{"formula": "Ga2Al3P2As3", "sg": "Imm2", "xc": "DFT-PBEsol", "harmonic mean of the directional hole effective masses [m0]": 0.221, "GH [GPa]": 43.65, "Young's modulus (Voigt–Reuss–Hill average) [GPa]": 110.1, "Voigt-Reuss-Hill Poisson ratio ν_VRH": 0.262, "calculated Vickers hardness (empirical relation) [GPa]": 6.591}
{"formula": "MgInPO5", "sg": "P21/c", "xc": "DFT-PBEsol", "remark": "doubtful", "harmonic mean of the directional hole effective masses [m0]": 4.118}
{"formula": "WMo3S5Se3", "sg": "Pm", "xc": "rev-vdW-DF2", "harmonic mean of the directional hole effective masses [m0]": 0.871}
{"formula": "CdHgZn2S4", "sg": "P3m1", "xc": "DFT-PBEsol", "harmonic mean of the directional hole effective masses [m0]": 0.322, "GH [GPa]": 22.90, "Young's modulus (Voigt–Reuss–Hill average) [GPa]": 61.66, "elastic tensor component C11 [GPa]": 93.41, "elastic tensor component C12 [GPa]": 51.09}